DFT results

[r2SCAN] Na2AgTl (space group Cmcm): magnetic moment = 0.00 μB/atom
[r2SCAN] UAu2Bi6 (space group R-3m): mass per unit volume = 10.76 g/cm^3, energy relative to the most stable decomposition products = 41 meV per atom, cohesive energy (E_coh) = 3.01 eV per atom, density of states at the Fermi level = 0.41 per eV per atom
[r2SCAN] Cr2CoB2 (space group Immm), no spin: V/N = 8.6 A^3/atom
[r2SCAN] NiFeO3 (space group R3): mass per unit volume = 5.75 g/cm^3, energy relative to the most stable decomposition products = 21 meV per atom, cohesive energy (E_coh) = 4.93 eV per atom
[r2SCAN] KC9 (space group R-3m): mass per unit volume = 1.94 g/cm^3, energy relative to the most stable decomposition products = 10 meV per atom, cohesive energy (E_coh) = 6.97 eV per atom, density of states at the Fermi level = 0.25 per eV per atom
[r2SCAN+rVV10] KLu(CO3)2 (space group C2/c): G-modulus = 29 GPa, tensile modulus = 77 GPa
[r2SCAN] CaVO3 (space group Pnma): max. atomic moment = 0.71 Bohr magnetons, magnetic polarization J = 0.17 T, ferromagnetic stabilization energy relative to the lowest competing magnetic order = 0.0 meV per magnetic atom
[r2SCAN+rVV10] Rb3Nb2AsSe11 (space group Cc): mass per unit volume = 4.66 g/cm^3, energy relative to the most stable decomposition products = -14 meV per atom, cohesive energy (E_coh) = 3.74 eV per atom